First-principles data

[HSE06] trigonal tantalum silicide (TaSi2) (P3212, no. 153), Bi substitutional on Si, 1 in 18: electronic DOS in a window of about ±0.4 eV centered on the Fermi energy = 0.244 states/eV per atom
[rev-vdW-DF2] V2Cl3Br3 (P-62m), Cd substituting for V, 1 in 6: electronic DOS in a window of about ±0.4 eV centered on the Fermi energy = 0.583 states/eV per atom, spin polarization ratio near the Fermi energy = 93.16 %, total spin moment ms of the cell = 9.002 Bohr magnetons, max. atomic spin moment ms = 1.809 Bohr magnetons
[HISS] D024 TiPt3 (P63/mmc, no. 194), Cd substitutional on Ti (site 2 of 2), 1 in 8: electronic DOS in a window of about ±0.4 eV centered on the Fermi energy = 0.331 states/eV per atom
[r2SCAN] hexagonal Ta-Ni-Ga compound TaNi6Ga (P-6m2, no. 187): electronic DOS in a window of about ±0.4 eV centered on the Fermi energy = 0.591 states/eV per atom
[vdW-DF-cx] orthorhombic Ge2Si3C3 (Amm2, no. 38), neutral C-site vacancy (site 2 of 2), 32-atom cell: electronic DOS in a window of about ±0.4 eV centered on the Fermi energy = 0.147 states/eV per atom
[r2SCAN] trigonal yttrium manganese oxide (YMn2O6) (P-31m, no. 162), Zn substitutional on Mn, 1 in 6: electronic DOS in a window of about ±0.4 eV centered on the Fermi energy = 0.449 states/eV per atom, spin polarization ratio near the Fermi energy = 96.61 %, total spin moment ms of the cell = 10 Bohr magnetons, max. atomic spin moment ms = 2.386 Bohr magnetons
[r2SCAN] monoclinic Ir-Au-Zn compound IrAu2Zn5 (C2/m, no. 12), neutral antisite Ir on the Zn sublattice (next to 4 Au, 2 Ir and 6 Zn), 32-atom cell: electronic DOS in a window of about ±0.4 eV centered on the Fermi energy = 0.308 states/eV per atom
[HSE06] trigonal calcium lanthanum telluride (CaLa2Te3) (P-3m1, no. 164), neutral antisite La on the Ca sublattice, 24-atom cell: electronic DOS in a window of about ±0.4 eV centered on the Fermi energy = 0.442 states/eV per atom
[r2SCAN+D3(BJ)] WVS2Se2 (P3m1), neutral S vacancy (site 3 of 4), 36-atom cell: electronic DOS in a window of about ±0.4 eV centered on the Fermi energy = 0.214 states/eV per atom, spin polarization ratio near the Fermi energy = 3.49 %, total spin moment ms of the cell = 7.907 Bohr magnetons, max. atomic spin moment ms = 1.640 Bohr magnetons
[PBEsol] C15 PuIr2, neutral antisite Ir on the Pu sublattice, 24-atom cell (remark: doubtful): electronic DOS in a window of about ±0.4 eV centered on the Fermi energy = 2.001 states/eV per atom, spin polarization ratio near the Fermi energy = 67.13 %, total spin moment ms of the cell = 30.89 Bohr magnetons
[TM] tetragonal Zr-Zn-Ga compound Zr4ZnGa (P4/mcc, no. 124), neutral antisite Zn on the Zr sublattice, 24-atom cell (remark: doubtful: the average over energy may be far from the value at the Fermi level itself, and can even change the other way): electronic DOS in a window of about ±0.4 eV centered on the Fermi energy = 1.072 states/eV per atom
[r2SCAN] orthorhombic hafnium titanium molybdenum nitride (Hf2TiMoN2) (Amm2, no. 38), S substitutional on N (next to 4 Hf, 1 Mo and 1 Ti), 1 in 8: electronic DOS in a window of about ±0.4 eV centered on the Fermi energy = 0.550 states/eV per atom
[PBEsol] triclinic Sc6As2Te3Se (P-1, no. 2), P substitutional on Te (site 1 of 2), 1 in 9: electronic DOS in a window of about ±0.4 eV centered on the Fermi energy = 0.469 states/eV per atom
[PBEsol] hexagonal La-Ag-Zn compound LaAg3Zn2 (P6/mmm, no. 191): electronic DOS in a window of about ±0.4 eV centered on the Fermi energy = 0.570 states/eV per atom
[HSE06] trigonal Y-Sc-Pd compound YScPd (P31m, no. 157), In substitutional on Sc, 1 in 9: electronic DOS in a window of about ±0.4 eV centered on the Fermi energy = 0.726 states/eV per atom
[r2SCAN+rVV10] trigonal Ru-Cu-Al compound RuCu3Al6 (P3m1, no. 156): electronic DOS in a window of about ±0.4 eV centered on the Fermi energy = 0.207 states/eV per atom